{"formula": "Ge(111):H with a single H on every topmost Ge atom", "case": "surface Ge atom (bonded to 3 Ge, and to Hf of the adsorbate; 0.3 Å above the adsorbate-free surface's top heavy atom) beside the adsorbed product of the step Ge-H* + Hf(NMe2)4 → Ge-Hf(NMe2)3* + HNMe2, surface concentration Γ = 0.80 nm⁻²", "xc": "r2SCAN+rVV10", "remark": "the product may have lower forms", "min. Ge-Ge bond distance [Å]": 2.46, "max. Ge-Ge bond distance [Å]": 2.47, "bond length between surface Ge and adsorbate Hf [Å]": 2.80}